With DFT (r2SCAN), we obtain for tetragonal CaPbRu2O6 [I-42m] (in the SrPbRu2O6 lattice) a density of states within about 0.2 eV of the Fermi level of 0.335 states/eV per atom, a spin polarisation near the Fermi level of -83.28 % and a largest spin moment on one atom of 1.459 μB.

With DFT (PBEsol), we obtain for monoclinic Mg2Al5 [C2/m] a density of states within about 0.2 eV of the Fermi level of 0.430 states/eV per atom.

With DFT (r2SCAN), we obtain for cubic ZrTa2 [Fd-3m] a density of states within about 0.2 eV of the Fermi level of 2.133 states/eV per atom.

With DFT (PBE), we obtain for L10 AgSbTe2 (remark: doubtful) a density of states within about 0.2 eV of the Fermi level of 0.423 states/eV per atom and a mean Fermi velocity of 5.235 10⁵ m/s.

Calculations on hexagonal LiCu2 [P6/mmm] with DFT-LDA yield a density of states within about 0.2 eV of the Fermi level of 0.272 states/eV per atom and a mean Fermi velocity of 10.03 10⁵ m/s.

With DFT-LDA, we obtain for WC-type MoC a density of states within about 0.2 eV of the Fermi level of 0.209 states/eV per atom and a mean Fermi velocity of 5.757 10⁵ m/s.

Calculations on rhombohedral Hg2AsI [R-3m] with WC yield a density of states within about 0.2 eV of the Fermi level of 0.435 states/eV per atom and a mean Fermi velocity of 6.011 10⁵ m/s.

With DFT (PBE), we obtain for trigonal Ba2TiNbS6 [P-3m1] (-2.4% strain applied along the [1-100] axis) (remark: doubtful) a density of states within about 0.2 eV of the Fermi level of 0.110 states/eV per atom.